DFT results

According to r2SCAN, the (11-20) surface of Ba4RhO6 in R-3c (ending in 2 Ba over 2 O) has an outward shift δz of outer Ba atoms with respect to mid-slab of -0.19 Å.

According to r2SCAN, the (010) facet of monoclinic SrMg₁₁Ag in C2/m (top layer a half-occupied layer of Mg, then 2 Mg and 2 Mg) has an outward shift δz of outer Mg atoms with respect to mid-slab of -0.09 Å.

According to r2SCAN, the (100) facet of orthorhombic CuAl in Pnma (top layer Al, then Cu) has an outward shift δz of outer Al atoms with respect to mid-slab of -0.28 Å.

At the r2SCAN level, the (110) facet of monoclinic CoCr₂Se₄ in C2/m (top layer Se, then Cr) shows an outward shift δz of outer Se atoms with respect to mid-slab of 0.00 Å.

According to r2SCAN, the (101) facet of tetragonal Pd₅SnSi in P4/mmm (top layer a half-occupied layer of Pd, then Pd and Pd) has an outward shift δz of outer Pd atoms with respect to mid-slab of -0.14 Å.

At the r2SCAN level, the (100) facet of Cr3Si-type Nb₃Si (top layer a half-occupied layer of Nb, then Nb₂Si) shows an outward shift δz of outer Nb atoms with respect to mid-slab of -0.08 Å.

At the r2SCAN level, the (011) facet of monoclinic MgSeO₃·2H₂O in P2₁/c (top layer OH (out of O₂H), then 2 H, O (out of O₂H) and O) shows an outward shift δz of outer H atoms with respect to mid-slab of -0.05 Å and an outward shift δz of outer O atoms with respect to mid-slab of -0.31 Å.

At the r2SCAN level, the (101̄1) facet of trigonal CsSb(PO₄)₂ in P3̄ (top layer a half-occupied layer of Cs, then O) shows an outward shift δz of outer Cs atoms with respect to mid-slab of 0.00 Å.

According to r2SCAN, the (101̄) facet of triclinic CuIrF₆ in P1̄ (top layer a half-occupied layer of F, then 2 F, CuIr, 2 F, 2 F, 2 F, CuIr, 2 F, 2 F, 2 F, CuIr, 2 F and 2 F) has an outward shift δz of outer F atoms with respect to mid-slab of 0.09 Å.

At the r2SCAN level, the (201̄) facet of brannerite-type magnesium metavanadate in C2/m (top layer O, then V) shows an outward shift δz of outer O atoms with respect to mid-slab of 0.00 Å.

According to r2SCAN, the (100) facet of orthorhombic lanthanum nickel carbide (LaNiC₂) in Amm2 (top layer a half-occupied layer of La, then NiC₂) has an outward shift δz of outer La atoms with respect to mid-slab of -0.33 Å.

According to r2SCAN, the (100) surface of Sr2Pt(OH)8 in P21/c (ending in H over O, H and O) has an outward shift δz of outer H atoms with respect to mid-slab of 0.27 Å.